DFT results

Within GGA-PBEsol, In6SbAs5 (space group Cm, #8) (remark: without LO-TO splitting) is found to have a highest zone-center phonon of 244 cm-1.
In2Se5 (space group I4/m, #87) was studied in MS2, where its calculated band gap equals 1.60 eV.
Ti2CrFe (space group Fm-3m, #225) was studied in MACE-MPA-0 (machine-learned potential), where its longitudinal speed of sound in a polycrystal equals 6.844 km/s, its transverse speed of sound in a polycrystal equals 3.584 km/s and its elastic Debye temperature equals 504.3 K.
TiGeO4 (space group I-4m2, #119) was studied in HSE06, where its calculated band gap equals 4.03 eV.
Ti2CuAs4 (space group P-4m2, #115) was studied in LAK (remark: doubtful: it includes the strain energy of another functional's geometry), where its formation energy equals -0.38 eV/atom.
triclinic CaGe2O5 ((100) plane strained biaxially by +2%, remaining dimensions unchanged) was studied in r²SCAN (remark: without LO-TO splitting), where its highest zone-center phonon equals 832 cm-1.
Within GGA-PBEsol, Mg6ZnSi (space group Pm-3, #200) is found to have a resistivity at 300 K of 20.0 μΩ cm.
KTlTe2 (space group I4/mcm, #140) was studied in LDA, where its shear modulus (Hill average) equals 12.10 GPa, its Young's modulus (Hill average) equals 30.88 GPa, its elastic constant C11 equals 37.69 GPa, its elastic constant C12 equals 16.73 GPa, its elastic constant C13 equals 12.42 GPa and its elastic constant C33 equals 48.47 GPa.